Computed values

DFT-LDA gives tungsten trioxide in P4/nmm (biaxially strained by -1% in the (001) plane) (remark: doubtful) an electron effective mass of 0.24 electron masses. Measurements on unstrained WO3 (P21/c) find an electron mass of 0.9 m_e (298 K, approximate value).

DFT-LDA predicts that B-Nb2O5 in C2/c has an electron effective mass of 1.23 electron masses. In experiments on Nb2O5 (α), the electron mass is 4 m_e (oxygen-deficient, n-type, Seebeck effect).

GGA-PBEsol predicts that hexagonal chromium disilicide has an electron effective mass of 0.80 electron masses. Measurements on it find an electron mass of 12 m_e (C40, density-of-states).

LAK predicts that a sheet of SnBiSbTe4 (+3% uniaxial strain in its plane, at right angles to a shortest lattice vector, other dimensions held) has an electron effective mass of 0.17 electron masses.

PW91 gives HfTiS4 in Pc an electron effective mass of 0.87 electron masses.

GGA-PBE predicts that LaLuAl2O6 in Imm2 has an electron effective mass of 0.91 electron masses.

LAK predicts that Zn2Te3O8 in C2/c (+3% biaxial strain in (001), no Poisson relaxation) has an electron effective mass of 1.05 electron masses.

SCAN gives Na3Li3P2 in Pmmm an electron effective mass of 0.23 electron masses.

optB88-vdW predicts that LaOH in Fddd (at 6 GPa) has an electron effective mass of 0.54 electron masses.

GLLB-SC gives zincblende hafnium carbide in F-43m an electron effective mass of 0.49 electron masses.

DFT-LDA predicts that Zn3HgS4 in P3m1 (biaxially strained by -0.75% in the (0001) plane) has an electron effective mass of 0.11 electron masses.

DFT-LDA gives Zn3Cd3STe5 in Cm (biaxially strained by -0.5% in the (001) plane) an electron effective mass of 0.08 electron masses.

DFT-LDA predicts that Sr2LaNbO6 in Pmm2 has an electron effective mass of 0.54 electron masses.

GGA-PBEsol gives SnZn4SiO8 in I-4 an electron effective mass of 0.26 electron masses.

GGA-PBE predicts that Zr3Hf2O10 in I4/mmm has an electron effective mass of 0.90 electron masses.

r2SCAN meta-GGA gives InAl5AsSb5 in Cm an electron effective mass of 0.12 electron masses.

r2SCAN+rVV10 gives Al2TeSe in R3m (remark: doubtful) an electron effective mass of 0.41 electron masses.

PBE+U predicts that cubic rubidium nickel fluoride in Pm-3m has an electron effective mass of 2.32 electron masses.

BLYP gives KSrHfBiO6 in F-43m (remark: doubtful) an electron effective mass of 0.36 electron masses.

r2SCAN+rVV10 predicts that Cd4SeTe3 in P3m1 (+2% biaxial strain in the (0001) plane) has an electron effective mass of 0.09 electron masses.

DFT-LDA gives a freestanding sheet of SnGeTe2 an electron effective mass of 0.11 electron masses.

GLLB-SC predicts that SnSi5C6 in P3m1 (+2.4% biaxial strain in (0001), no Poisson relaxation) has an electron effective mass of 0.44 electron masses.

GGA-PBE gives SnSiO4 in P21 an electron effective mass of 0.83 electron masses.

GLLB-SC predicts that Sc2Ge2Te5 in P-3m1 (at 4 GPa) has an electron effective mass of 0.43 electron masses.

GGA-PBEsol predicts that Zn3HgTe4 in Cm has an electron effective mass of 0.06 electron masses.

GGA-PBE gives titanium dioxide in P42/nmc (in the unit cell of HfO2) an electron effective mass of 0.71 electron masses. Measurements on unstrained TiO2 (anatase, I41/amd) find an electron mass of 1 m_e (approximate).

DFT-LDA predicts that Cs2Sn2Cl5Br in Cmmm has an electron effective mass of 0.11 electron masses.

DFT-LDA gives SbTaF8 in P2/m an electron effective mass of 1.08 electron masses.

GGA-PBE gives TiSiO4 in P63 (at 12 GPa) (remark: doubtful) an electron effective mass of 3.51 electron masses.

optB88-vdW predicts that SnZnLi2Se4 in I-4 (+2% biaxial strain in (001), no Poisson relaxation) has an electron effective mass of 0.25 electron masses.

rev-vdW-DF2 predicts that TlAgTeO3 in Iba2 has an electron effective mass of 0.58 electron masses.

r2SCAN+rVV10 gives ZrMg2SiO6 in R3 (in the unit cell of Mg2TiSiO6) (remark: doubtful) an electron effective mass of 2.24 electron masses.